{"compound": "K2Au2SeS", "space_group": "Pmc21", "method": "PET-MAD-S 1.6 (machine-learned potential)", "volume [Å³ per atom]": 32}